Computed values

formula; case; method; remark; result
Mo(CH2CCH2) adsorbed on Mo(321); -; rev-vdW-DF2; -; "net Bader charge of the adsorbate -1.12 e; ΔΦ_ads at an area of 1.11 nm² per adsorbate -0.27 eV; harmonic ν_max of the adsorbate 2920 cm-1"
CH₃CH₂CH on Si-terminated tetragonal MoSi₂(112); -; rev-vdW-DF2; -; "net Bader charge of the adsorbate -1.15 e; ΔΦ_ads at an area of 1.24 nm² per adsorbate -0.26 eV; harmonic ν_max of the adsorbate 3006 cm-1"
adsorbed cyclo-C(CH₂)CCCCHCH on the (101̄5) surface of ruthenium; -; rev-vdW-DF2; -; "net Bader charge of the adsorbate -1.12 e; ΔΦ_ads at an area of 1.35 nm² per adsorbate -0.38 eV; harmonic ν_max of the adsorbate 3069 cm-1"
BuOH adsorbed on amorphous SiO2 with 4.1 Si-CH3 per nm²; coverage 0.69 per nm², intact; r²SCAN+rVV10; one small patch, and a learned potential made the glass; "net Bader charge of the adsorbate 0.01 e; adsorption-induced change in vacuum level, ΔE_vac 0.08 eV"
CH3CH2I adsorbed on Ir(111) precovered with 1.9 hfac per nm²; 1.61 nm² cell, hfac: hexafluoroacetylacetonate; rev-vdW-DF2; -; "net Bader charge of the adsorbate 0.41 e; ΔWF on adsorption -0.55 eV; harmonic ν_max of the adsorbate 3035 cm-1"
SiCl on CoSi₂(111) with Si termination and an O precoverage of 10.8 per nm²; lateral cell area: 1.12 nm²; rev-vdW-DF2; "the surface itself rearranges; the layer rearranges into a lower form than its reference; an adsorbed state may be short-lived; the layer has a lower arrangement that the search missed; may include a further rebuilding of the surface"; "net Bader charge of the adsorbate 0.13 e; ΔWF on adsorption -0.02 eV; harmonic ν_max of the adsorbate 535 cm-1"
SiClCH₃ adsorption on Si-terminated MnP-type RhSi(011), axes ordered b < a < c; -; rev-vdW-DF2; some starts fell apart, so it may be short-lived; "net Bader charge of the adsorbate 0.45 e; ΔΦ_ads at an area of 1.58 nm² per adsorbate -0.11 eV; harmonic ν_max of the adsorbate 3011 cm-1"
SiMe3(OMe) adsorbed on β-Si3N4(0001) with 6.0 F and 6.0 NH per nm²; undissociated, 0.67 molecules/nm²; r²SCAN+rVV10; -; "net Bader charge of the adsorbate 0.04 e; adsorption-induced change in vacuum level, ΔE_vac -0.33 eV"
VO(OiPr)3 adsorbed on hydroxylated α-Al2O3(0001), with 15.3 bridging OH per nm²; undissociated, 0.73 molecules/nm²; r²SCAN+rVV10; -; "net Bader charge of the adsorbate 0.00 e; adsorption-induced change in vacuum level, ΔE_vac -0.03 eV"
CF₂ on chlorine-terminated monoclinic HfO₂(1̄11) with terminal and bridging Cl densities of 2.3 and 6.9 per nm²; undissociated, 0.76 molecules/nm²; r²SCAN+rVV10; at best metastable, as a reacted form is lower in r2SCAN+rVV10; "net Bader charge of the adsorbate -0.06 e; adsorption-induced change in vacuum level, ΔE_vac -0.20 eV"
MoNI₃/β-Mo₂N(001) (mixed Mo/N termination); -; rev-vdW-DF2; "the program warned about an electronic state; some starts fell apart, so it may be short-lived"; "net Bader charge of the adsorbate -1.47 e; ΔΦ_ads at an area of 1.08 nm² per adsorbate 0.07 eV; harmonic ν_max of the adsorbate 769 cm-1"
BF₃ on the clean bixbyite Y₂O₃(111) surface; undissociated, 0.52 molecules/nm²; r²SCAN+rVV10; -; "net Bader charge of the adsorbate -0.08 e; adsorption-induced change in vacuum level, ΔE_vac 0.56 eV"
Mo(NMe2)4 adsorbed on TiN(111), with a full layer of NH in the places of the next N; undissociated, 1.08 molecules/nm²; r²SCAN+rVV10; an idealized termination; "net Bader charge of the adsorbate 0.01 e; adsorbate-induced work-function shift, Δφ -0.12 eV"
SiH₂N(CH₃)₂ adsorbed on the W(110) surface; -; rev-vdW-DF2; -; "net Bader charge of the adsorbate -0.43 e; ΔΦ_ads at an area of 1.14 nm² per adsorbate -0.65 eV; harmonic ν_max of the adsorbate 2984 cm-1"
N(ads) on bare p(2×2) Ge(100) with buckled Ge–Ge dimers; areal density of adsorbates: 0.78 nm⁻²; r²SCAN+rVV10; "the gap nearly closes, so it's sensitive to the cell and method; a bond of the surface opens"; "net Bader charge of the adsorbate -1.49 e; adsorption-induced change in vacuum level, ΔE_vac -0.01 eV; absolute net spin population of the adsorbate from Hirshfeld analysis 0.13 μB"
CCHCHCO adsorbed on Rh(111) precovered with 6.0 O per nm²; 1.01 nm² cell; rev-vdW-DF2; the layer rearranges into a higher form than its reference, and a lower one may exist; "net Bader charge of the adsorbate -0.38 e; ΔWF on adsorption -0.82 eV; harmonic ν_max of the adsorbate 3101 cm-1"
InCl3 adsorbed on Si(100)-(2×1), with one OH and one H on each dimer, and every OH on the same side of the row; coverage 0.85 per nm², intact; r²SCAN+rVV10; -; "net Bader charge of the adsorbate -0.08 e; adsorption-induced change in vacuum level, ΔE_vac 0.77 eV"
Si(CH3)2(CHCH2) adsorbed on Cu(111); -; rev-vdW-DF2; -; "net Bader charge of the adsorbate 0.01 e; ΔΦ_ads at an area of 0.9 nm² per adsorbate -0.77 eV; harmonic ν_max of the adsorbate 3084 cm-1"
AlI₂ on RuAl(100) with Al termination and an O precoverage of 20.5 per nm²; lateral cell area: 1.07 nm²; rev-vdW-DF2; "the surface itself rearranges; the layer rearranges into a lower form than its reference; may include a further rebuilding of the surface"; "net Bader charge of the adsorbate 1.07 e; ΔWF on adsorption 0.05 eV; harmonic ν_max of the adsorbate 468 cm-1"
CH₃O adsorbed on the Co(0001) surface; -; rev-vdW-DF2; -; "net Bader charge of the adsorbate -0.54 e; ΔΦ_ads at an area of 0.85 nm² per adsorbate -0.64 eV; harmonic ν_max of the adsorbate 3011 cm-1"
SiH₄ on Si-terminated C54 TiSi₂(111) with preadsorbed N(CH₃)₂ (3.7 nm⁻²); lateral cell area: 1.36 nm²; rev-vdW-DF2; "an adsorbed state may be short-lived; it may split as it lands"; "net Bader charge of the adsorbate 0.00 e; ΔWF on adsorption 0.05 eV; harmonic ν_max of the adsorbate 2181 cm-1"
SiCl₄ on fluorinated wurtzite ZnO(101̄0), surface F density 11.9 × 10¹⁴ cm⁻²; undissociated, 0.75 molecules/nm²; r²SCAN+rVV10; "the surface is metastable, as it has a lower form; at best metastable, as a reacted form is lower in r2SCAN+rVV10"; "net Bader charge of the adsorbate 0.04 e; adsorption-induced change in vacuum level, ΔE_vac -0.23 eV"
adsorbed CH₃C(CH₂)CH₂ on Al/Sc-terminated Al₃Sc(111); -; rev-vdW-DF2; -; "net Bader charge of the adsorbate -0.74 e; ΔΦ_ads at an area of 1.16 nm² per adsorbate -0.44 eV; harmonic ν_max of the adsorbate 3125 cm-1"
atomic Cu adsorbed on Al-terminated θ-CuAl2(001) precovered with 8.2 Cl per nm²; lateral cell area: 1.46 nm²; rev-vdW-DF2; "the surface itself rearranges; an adsorbed atom has sunk below the surface"; "net Bader charge of the adsorbate -1.56 e; ΔWF on adsorption 0.15 eV; harmonic ν_max of the adsorbate 203 cm-1"